Simulation summary

clean Ru(0001) surface, reaction HfCp(NMe2)3 → Hf(C5H5)(NMe2)2* + NMe2* (HfCp(NMe2)3 = (cyclopentadienyl)tris(dimethylamido)hafnium) at a full inhibitor layer of N,N-dimethylaniline (bound by PhNMe2 → C8H10N* + ½ H2; 1.9 per nm²), at a gas pressure of 10 Pa, in a 1.57 nm² simulation cell by transition-state theory on r²SCAN+rVV10 (remark: not checked against measurements; from a constrained structure, not a true saddle; the inhibitors move aside, over an unknown barrier; with estimated vibrations) → log10 of the frequency factor for reaction of the adsorbed molecule in s⁻¹ at 250 °C 8.4, log10 of the first-order rate constant for reaction of the adsorbed species, in s⁻¹, at 250 °C -19.2
Cu (#225), Ga solute atom at an Cu lattice site, coherent TB on (111), by r2SCAN meta-GGA (remark: not checked against measurements) → E_seg at the site nearest the fault plane, negative for binding -0.044 eV
Cl substituting for Si at the coincidence interface of Si-terminated CoSi2(111) with N-terminated WC-type TaN(0001), one solute atom per 0.86 nm², matched at 7:12 surface cells, rotated by 10.9°, TaN strained by -2.2% and -2.2% by r2SCAN meta-GGA (remark: not checked against measurements; an idealized interface, with no sites tried inside the TaN; a lower structure may exist; the clean interface may be only metastable) → segregation energy at the most stable site, relative to a substitutional site in bulk CoSi2 (negative = favorable segregation) -1.38 eV
the reactant complex of the gas-phase addition MoOCl4 + BH3 → MoH(BH2O)Cl4, singlet by ωB97X-D3(BJ) → ΔS with respect to the free reactants at 298 K and 1 bar -142.1 J/(mol K), length of the additional Mo-B bond between the two reactants 2.69 Å, Mayer bond order of the additional Mo–B bond between the two reactants 0.21, length of the additional Cl-B bond between the two reactants 1.86 Å, Mayer bond order of the additional Cl–B bond between the two reactants 0.82, Hirshfeld group charge Q of the atoms originating from the first reactant 0.12 e
4H-SiC, P on the C site (P_C), 4H polytype, charge +1, on the C site with 4 Si at 1.89 Å, atom: C with 4 Si at 1.86 to 1.90 Å, 3.2 Å from the defect by r²SCAN ΔSCF (remark: such values missed their lab check) → C 1s core-level shift relative to the same site in the perfect crystal 0.46 eV, C 1s XPS chemical shift vs. the mean of all carbon sites in the defect-free crystal 0.43 eV, initial-state contribution to the C 1s core-level shift relative to the same site in the perfect crystal 0.48 eV, final-state relaxation contribution to the C 1s BE shift from the perfect-lattice value at the same site -0.02 eV
CH3CH2CH2* dissociation to CH3CH2CH* + H* on Si-terminated IrSi(011) (cell axes ordered b < a < c) by RPBE//rev-vdW-DF2 → barrier height from the adsorbed reactant to the transition state 1.17 eV
CoSi(100) slab with one I atom substituted at the Si site 0.6 Å below its Co/Si-terminated surface, iodine relaxes away from the ideal site by r²SCAN+rVV10 on rescaled rev-vdW-DF2 geometries (remark: the same calculation in rev-vdW-DF2 missed its lab check on pure metals; the slab may have a lower magnetic state) → solute segregation energy (zero at the corresponding site 4.4 Å deep, negative where this site is more stable) -5.42 eV
α-AlF3(01-12) with one added AlF3 unit, reaction Al* + F* + CH4(g) → Al(CH3)* + HF(g) at the added Al atom (originally bonded to 5 F), 1.92 nm² cell by ωB97M-V//r²SCAN+rVV10 (remark: not checked against measurements) → ΔE of ligand uptake 1.77 eV
low-density a-InGaZnO4 (ρ = 5.24 g/cm³), O atom (bonded to 2 In and 1 Zn at 1.97 to 2.14 Å), pristine structure from quench run 3 by LAK on r²SCAN geometries (remark: such values missed their lab check; a learned potential made the glass) → ¹⁷O C_Q -3.24 MHz
loss of one Cl atom from adsorbed MoCl5 to the Mo(110) surface, leaving MoCl4* and Cl*, at a zinc precoverage of 14.3 atoms per nm², surface cell area 1.12 nm² by harmonic transition-state theory on rev-vdW-DF2 (remark: this method missed its lab check on clean surfaces' barriers; may be too fast, as any rise to the separated fragments isn't counted) → 200 °C forward rate constant, log10(k/s⁻¹) 11.0, 300 °C forward rate constant, log10(k/s⁻¹) 11.3, 400 °C forward rate constant, log10(k/s⁻¹) 11.5, log₁₀ of the surface reaction probability per collision from the gas phase at 300 °C 0.0
shorted metal-ferroelectric-metal structure of Pca2_1 Hf0.5Zr0.5O2(001) with Rh(110) as top and bottom electrodes, 8 cation planes thick, ordered alloy, fcc Rh strained to fit the film, abrupt single-domain model, polarization counted from cubic fluorite, polarized from bottom to top, with one O moved from the film's outermost layer into the electrode at the bottom interface, one per 79 Å², neutral cell, planes counted from the interface that the polarization points away from by r²SCAN+rVV10 (remark: not checked against measurements; the moved atom left the layer that it was put in) → average cation Bader charge in cation layer 7 2.67 e, average cation Bader charge in cation layer 8 2.44 e
clean Al(111) surface, Ru atom (in C8H10O2Ru; bonded to 6 C, and to 3 Al of the surface) of the adsorbed product of the step Ru(dmbd)(CO)3 → Ru(dmbd)(CO)2* + CO* (dmbd = 2,3-dimethylbutadiene), θ = 0.91 nm⁻² by r²SCAN ΔSCF on r²SCAN+rVV10 geometries (remark: not checked against measurements; the product may have lower forms; less sure for a transition metal in a compound) → core-level Ru 3d5/2 binding-energy shift (relative to Ru bonded to 7 C in gaseous Ru(dmbd)(CO)3, after adding the adsorbate-free surface's work function) -2.23 eV, initial-state part of the Ru 3d5/2 shift (relative to Ru bonded to 7 C in gaseous Ru(dmbd)(CO)3, after adding the adsorbate-free surface's work function) 0.18 eV, final-state (screening) part of the Ru 3d5/2 shift (relative to Ru bonded to 7 C in gaseous Ru(dmbd)(CO)3, after adding the adsorbate-free surface's work function) -2.41 eV